Calculations on rhombohedral NaS2Sc [R-3m] (ε_[11-20] = +1.5%, uniaxial) with SevenNet-0+D3(BJ) (machine-learned potential) yield a mean atomic volume of 19 A^3/atom.
Calculations on tetragonal AgNa2PS4 [I-4] with LAK (remark: doubtful: it includes the strain energy of another functional's geometry) yield a formation enthalpy of -0.9 eV atom⁻¹.
With PBEsol, we obtain for hexagonal Ge3Hf5 [P6_3/mcm] (biaxial ε∥ = -1.5%, (0001) plane) a mean atomic volume of 18 A^3/atom.
Calculations on tetragonal As2BaCa2OSr [I4mm] with SevenNet-l3i5 (machine-learned potential) yield a formation enthalpy of -1.7 eV atom⁻¹.
With PBEsol, we obtain for hexagonal Li2NbS4V [P-6m2] a calculated band gap Eg of 0.3 eV.
With rev-vdW-DF2, we obtain for WVS2Te2 [P-6m2] (spins alternating (10-10) planes) a density ρ of 7.469 g cm⁻³ and an average nearest-neighbor distance ⟨dNN⟩ of 2.558 Å.
Calculations on CsAgAu2Se2 [C2/m] (+0.8% biaxial strain in the (001) plane) with r²SCAN yield a harmonic mean of the directional hole effective masses of 0.496 m₀, a ΔE vs. the undeformed cell of 0.211 meV per atom and a mean biaxial stress (tension positive) of 0.126 GPa.
Calculations on hexagonal AgAsCa [P-6m2] with HSE12s yield a calculated band gap Eg of 0.0 eV.
Calculations on monoclinic AsGaP3Sb3 [Pm] with PET-OMat-S (machine-learned potential) yield a mean atomic volume of 24 A^3/atom.
With HSE06@PBE, we obtain for a sheet of Ge3TeSeS4 a calculated band gap Eg of 0.7 eV.
Calculations on orthorhombic CFN [Imm2] (at 3 GPa) with B1WC yield a calculated band gap Eg of 7.2 eV.
Calculations on Co2PtNi9 [P4/mmm] with v2-sregTM yield a magnetization M of 0.8 μB per atom.
With r2SCAN+SOC, we obtain for tetragonal CSb2Sc4 [I4/mmm] a density of states within about 0.2 eV of the Fermi energy of 0.877 states/eV per atom.
Calculations on tetragonal Co2Ga2Lu [I4/mmm] with HSE12 yield a density of states within about 0.2 eV of the Fermi energy of 0.337 states/eV per atom.
Calculations on monoclinic MnNi2RhSe8 [C2/m] with rVV10 (remark: not the ground state) yield a calculated band gap Eg of 0.0 eV.
With PET-OMAD-S (machine-learned potential), we obtain for V3C [Pnma] (remark: doubtful: it relaxed to a cell whose proportions differ from the given one's by over 8%) an isotropic shear modulus μ (Hill approximation) of 105.3 GPa, an E_Hill of 276.1 GPa, a ΔE (vs. Cmcm phase) of 7.98 meV per atom, a Voigt-Reuss-Hill Poisson ratio ν_VRH of 0.312, a longitudinal wave velocity of the polycrystalline aggregate of 7.684 km/s and a shear sound speed (polycrystalline) of 4.020 km/s.
Calculations on monoclinic Al3InN3Sb [Cm] with HSE06 yield a formation enthalpy of -0.6 eV atom⁻¹.
With PBEsol, we obtain for monoclinic O8ScTa2V [P2] (biaxial ε∥ = -3%, (001) plane) a density of states within about 0.4 eV of the Fermi energy of 0.296 states/eV per atom, a spin polarisation in the vicinity of the Fermi level of 99.87 %, a maximum spin magnetic moment on a single atom of 1.718 Bohr magnetons, a ΔE vs. the undeformed cell of 22.67 meV per atom and a mean biaxial stress (tension positive) of -10.80 GPa.
With r²SCAN, we obtain for L10 RhTi a density of states within about 0.2 eV of the Fermi energy of 1.162 states/eV per atom and an average Fermi velocity of 3.702 10⁵ m/s.
With SCAN0, we obtain for BaBiCuS2Se [Cmcm] a calculated minimum direct band gap of 3.009 eV.
With LDA, we obtain for monoclinic SnTe8Ti2Zr [P2] a density of states within about 0.4 eV of the Fermi energy of 0.494 states/eV per atom.
With WC, we obtain for tetragonal AuIn2Ti3 [P4/mmm] (+3% equibiaxial strain in (001), other strain components zero) a density of states within about 0.2 eV of the Fermi energy of 0.991 states/eV per atom.
Calculations on tetragonal RhTi3W2 [I4/mmm] (I4/mmm-ordered, unlike-pair fraction 67%) with PET-MAD-S 1.6 (machine-learned potential) yield a mean atomic volume of 15 A^3/atom.
Calculations on orthorhombic TaTi6Zr [Amm2] with PBEsol yield a lowest zone-center optical phonon frequency (negative if imaginary) of 65.45 cm-1.
With HSE06+D3, we obtain for monoclinic C9H10As2 [P2_1] a calculated band gap Eg of 4.0 eV.
With GFN1-xTB (tight binding), we obtain for brookite titanium dioxide (biaxial ε∥ = +0.75%, (001) plane) a calculated minimum direct band gap of 2.111 eV. Experimentally, unstrained TiO2 (brookite, Pbca) has a band gap of 3.12 eV.
With PBE0, we obtain for tetragonal CdCu2Se4Si [I-42m] an E_onset (α = 10 μm⁻¹) of 3.214 eV, a 589 nm reflectivity of 23.50 %, a RI at 589 nm of 2.881, a k (589 nm) of 0.026, a RI at 193 nm of 2.456 and a k (193 nm) of 1.436.
Calculations on tetragonal Ga2NiTa [P4/mmm] with TM (remark: doubtful) yield an average Fermi velocity of 4.268 10⁵ m/s.
With PBEsol+D3, we obtain for Cu7Ag [P-6m2] a density of states within about 0.2 eV of the Fermi energy of 0.327 states/eV per atom.
With r²SCAN, we obtain for monoclinic Hf3S4Se4W [Cc] a mean atomic volume of 23 A^3/atom.
With PBEsol, we obtain for orthorhombic Fe2Si3Ti [Cmmm] a density of states within about 0.2 eV of the Fermi energy of 0.659 states/eV per atom, an isotropic shear modulus μ (Hill approximation) of 85.16 GPa, an E_Hill of 219.2 GPa, a Voigt-Reuss-Hill Poisson ratio ν_VRH of 0.287, a longitudinal wave velocity of the polycrystalline aggregate of 7.611 km/s and a shear sound speed (polycrystalline) of 4.162 km/s.
Calculations on bromoform (CHBr3) [P6_3] with DD-RSH-CAM yield a calculated minimum direct band gap of 7.191 eV.